{"compound": "CsErZnTe3", "space_group": "Cmcm", "method": "r²SCAN+rVV10", "formation energy per atom [eV per atom]": -1.30}
{"compound": "orthorhombic CuTeY2", "space_group": "Cmcm", "method": "r²SCAN", "modulus of rigidity [GPa]": 33, "Young modulus [GPa]": 84}
{"compound": "hexagonal LuPtSn", "space_group": "P-62m", "method": "anisotropic Eliashberg theory in r²SCAN", "anisotropic Eliashberg Tc (r2SCAN) [K]": 0.0}
{"compound": "orthorhombic OReSc3", "space_group": "Cmcm", "system": "(010) surface", "method": "r²SCAN", "vacuum work function [eV]": 3.42}
{"compound": "orthorhombic MgN2Sn", "system": "(010) surface", "method": "r²SCAN+rVV10", "surface energy γ [J m⁻²]": 1.94}
{"compound": "monoclinic AgF6LuRb2", "space_group": "P21/c", "method": "HSE06", "calculated Eg^dir [eV]": 5.32, "calculated band-gap energy (incl. SOC) [eV]": 5.01, "crystal density [g cm⁻³]": 5.02, "energy relative to competing phases [meV per atom]": -3}
{"compound": "tetragonal SbScY", "space_group": "P4/nmm", "method": "r²SCAN+rVV10", "crystal density [g cm⁻³]": 5.56, "energy relative to competing phases [meV per atom]": -51, "E_coh [eV per atom]": 4.81, "density of states at the Fermi level [per eV per atom]": 0.63}
{"compound": "BaHgO2", "space_group": "R-3m", "method": "G0W0@r²SCAN", "calculated difference between the direct and fundamental G0W0 band gaps without excitonic effects [eV]": 0.08}
{"compound": "hexagonal BaNi2O6Sr", "space_group": "P-6m2", "method": "r²SCAN", "formation energy per atom [eV per atom]": -1.93}
{"compound": "orthorhombic In2Mo3O12", "space_group": "Pbcn", "method": "r²SCANh", "remark": "without LO-TO splitting", "highest phonon wavenumber at q = 0 (without LO–TO splitting) [cm⁻¹]": 1028}
{"compound": "orthorhombic CuSn6Y2", "space_group": "Cmmm", "method": "r²SCAN", "compression modulus [GPa]": 66}
{"compound": "BeSO4·4H2O", "space_group": "I-4c2", "method": "r²SCAN+rVV10", "compression modulus [GPa]": 37}
{"compound": "body-centered cubic V", "method": "r²SCAN", "modulus of rigidity [GPa]": 30, "Young modulus [GPa]": 86, "observed": "shear modulus 46.6 GPa (bcc), Young's modulus 128 GPa (bcc, 298 K)"}
{"compound": "tetragonal InScZr2", "space_group": "P4/mmm", "method": "r²SCAN", "modulus of rigidity [GPa]": 41, "Young modulus [GPa]": 106}
{"compound": "C15b Laves phase CaMgNi4", "method": "r²SCAN, from the optical spectrum", "free-carrier plasma frequency ωp [eV]": 3.36}
{"compound": "Bi3NbO7", "space_group": "P-1", "method": "r²SCAN+rVV10", "formation energy per atom [eV per atom]": -1.85}
{"compound": "cubic Cu2GaHf", "space_group": "Fm-3m", "system": "(110) surface", "method": "r²SCAN", "surface energy γ [J m⁻²]": 1.58}
{"compound": "trigonal O6SnTi2", "space_group": "P-31m", "method": "an optimally tuned hybrid with spin-orbit coupling", "calculated E_gap [eV]": 3.69}
{"compound": "orthorhombic Cd3STe2", "space_group": "Imm2", "system": "carriers: holes, per-atom: 0.1", "method": "r²SCAN", "r2SCAN superconducting transition temperature at a doping of 0.1 holes per atom [K]": 0.0, "Tc (anisotropic, r2SCAN, 0.1 holes/atom) [K]": 0.0, "r2SCAN electron-phonon coupling constant λ at a doping of 0.1 holes per atom": 0.33, "logarithmic average frequency of the Eliashberg function α²F(ω) from r2SCAN with 0.1 doped holes per atom [meV]": 5.4}
{"compound": "pseudobrookite O5Sc2Ti", "method": "r²SCANh, of the electrons alone, at long wavelengths", "refractive index anisotropy (Δn)": 0.060, "real part of the refractive index": 2.047}
{"compound": "trigonal Al2Co3Si", "space_group": "P-3m1", "method": "r²SCAN", "average vacancy-set energy [eV]": 1.08}
{"compound": "LiRhS2", "space_group": "R-3m", "method": "r²SCAN", "net magnetic moment μ [μ_B/atom]": 0.00}
{"compound": "tetragonal In4SbSe3", "space_group": "I4/mmm", "method": "r²SCAN+rVV10", "modulus of rigidity [GPa]": 26, "Young modulus [GPa]": 69}
{"compound": "InSn2S4", "space_group": "R-3m", "method": "r²SCAN+rVV10", "net magnetic moment μ [μ_B/atom]": 0.00}
{"compound": "monoclinic Ag2CdS3SeSn", "space_group": "Pc", "method": "r²SCAN+rVV10", "compression modulus [GPa]": 56}
{"compound": "rhombohedral AlFe3Y2", "space_group": "R-3m", "system": "(11-23) surface", "method": "r²SCAN", "vacuum work function [eV]": 3.36}
{"compound": "trigonal CoGaMn", "space_group": "P-3m1", "method": "r²SCAN", "net magnetic moment μ [μ_B/atom]": 0.00}
{"compound": "orthorhombic Al2NiO4", "space_group": "Imma", "method": "r²SCAN+U", "modulus of rigidity [GPa]": 82, "Young modulus [GPa]": 218}
{"compound": "monoclinic Cr3Rh7", "space_group": "C2/m", "system": "(310) surface", "method": "r²SCAN", "vacuum work function [eV]": 4.46}
{"compound": "Pd2Cu5Ga", "space_group": "Pbam", "method": "r²SCAN", "net magnetic moment μ [μ_B/atom]": 0.00}
{"compound": "orthorhombic N3PZn2", "space_group": "Cmc21", "method": "r²SCAN", "κph,a (300 K, r2SCAN BTE) [W m⁻¹ K⁻¹]": 29.53, "lattice thermal cond. κ_latt ∥ b (T = 300 K, r2SCAN, Boltzmann eq.) [W m⁻¹ K⁻¹]": 26.96, "c-axis lattice thermal conductivity at 300 K from the Boltzmann transport equation with r2SCAN [W m⁻¹ K⁻¹]": 33.69, "mean free path above which phonons carry half of the heat at 300 K (Boltzmann transport, r²SCAN) [nm]": 340.2, "directionally averaged lattice thermal conductivity κl at 300 K for a monoisotopic composition (Peierls–Boltzmann equation, r2SCAN) [W m⁻¹ K⁻¹]": 31.48, "4-phonon to total scattering rate ratio for heat-carrying modes (phonon BTE, r2SCAN, 300 K) [%]": 5.3}
{"compound": "BiSbTe3", "space_group": "P21/m", "system": "temperature: 600, bands: hse06, carriers: electrons, doping: 19", "method": "phonons at Γ and the response to a field (r²SCAN+rVV10)", "AMSET input static dielectric constant ε0": 90.2, "effective polar optical phonon energy [meV]": 16}